tantalum(III) nitride in Fm-3m, cleavage fracture on (110) planes, separated between two adjacent mixed Ta–N layers, originally 1.55 Å apart; r2SCAN (remark: in r2SCAN the structure is unstable, or nearly so, even before it's strained; r2SCAN probably overstates the clean faces' magnetism); maximum atomic moment m_max at a rigid cleavage opening of 3.6 Å: 0.34 Bohr magnetons; maximum local magnetic moment at large rigid separation: 0.39 Bohr magnetons
hafnium disilicide in Cmcm, isolated [100] nanowire with a diameter of 0.47 nm, made, 4-atom HfSi₃ repeat unit; r2SCAN (remark: magnetic here, unlike the bulk, perhaps spuriously); maximum atomic magnetic moment: 0.41 Bohr magnetons; minimum atomic magnetic moment m_min (negative when opposite to the largest moment): 0.03 Bohr magnetons; summed site magnetic moments Σm_i per 4-atom cell: 0.50 Bohr magnetons
niobium disilicide in P6₂22, isolated [2-1-10] nanowire with a diameter of 0.59 nm, made, 9-atom Nb₃Si₆ repeat unit; RPBE on rescaled r²SCAN geometries (remark: partly reconstructed from the ideal cut; functionals differ widely on its moments); maximum atomic magnetic moment: 0.00 Bohr magnetons
titanium monosilicide in Pnma, isolated [001] nanowire with a diameter of 1.06 nm, made, 30-atom Ti₁₅Si₁₅ repeat unit; PBEsol on rescaled r²SCAN geometries; maximum atomic magnetic moment: 0.40 Bohr magnetons; minimum atomic magnetic moment m_min (negative when opposite to the largest moment): -0.01 Bohr magnetons; summed site magnetic moments Σm_i per 30-atom cell: 1.16 Bohr magnetons
tantalum monophosphide in I4₁md, isolated [100] nanowire with a diameter of 1.7 nm, made, 48-atom Ta₂₄P₂₄ repeat unit; r2SCAN (remark: magnetic here, unlike the bulk, perhaps spuriously); maximum atomic magnetic moment: 0.52 Bohr magnetons; minimum atomic magnetic moment m_min (negative when opposite to the largest moment): -0.38 Bohr magnetons; summed site magnetic moments Σm_i per 48-atom cell: 1.15 Bohr magnetons
titanium monoaluminide in P4/mmm, cleavage fracture on (100) planes, CuAu-I type, split between planes spaced 1.99 Å apart, Ti and Al in the top layer of each half; r2SCAN (remark: r2SCAN probably overstates the clean faces' magnetism); maximum atomic moment m_max at a rigid cleavage opening of 1.9 Å: 0.73 Bohr magnetons; maximum atomic moment m_max at a rigid cleavage opening of 2.6 Å: 0.75 Bohr magnetons; maximum atomic moment m_max at a rigid cleavage opening of 3.6 Å: 0.75 Bohr magnetons; maximum local magnetic moment at large rigid separation: 0.75 Bohr magnetons
tantalum monoarsenide in I4₁md, isolated [100] nanowire with a diameter of 1.86 nm, made, 54-atom Ta₂₇As₂₇ repeat unit; RPBE on rescaled r²SCAN geometries (remark: partly reconstructed from the ideal cut); maximum atomic magnetic moment: 0.52 Bohr magnetons; minimum atomic magnetic moment m_min (negative when opposite to the largest moment): -0.04 Bohr magnetons; summed site magnetic moments Σm_i per 54-atom cell: 1.06 Bohr magnetons
cobalt metal in P6₃/mmc, isolated [10-10] nanowire with a diameter of 1.19 nm, made, 46 atoms per unit cell; r²SCAN on rescaled PBEsol geometries (remark: a lower magnetic state may have been missed); maximum atomic magnetic moment: 2.08 Bohr magnetons; minimum atomic magnetic moment m_min (negative when opposite to the largest moment): 1.75 Bohr magnetons; summed site magnetic moments Σm_i per 46-atom cell: 86.48 Bohr magnetons